Ru on Al sites at the (211) twin boundary in θ-CuAl2, solute swapped for an Al atom 1.7 Å from the plane of the boundary, one per 0.74 nm² of boundary area by r²SCAN (remark: not checked against measurements) => segregation energy from a substitutional site in bulk CuAl2 (negative if bound) -0.52 eV